{"formula": "monoclinic Ba2N4C", "sg": "P2/c, #13", "xc": "r2SCANh", "theoretical energy gap [eV]": 1.39}
{"formula": "BaCaRhH5", "sg": "P4/nmm", "xc": "hybrid DFT (HSE06)", "theoretical energy gap [eV]": 0.92}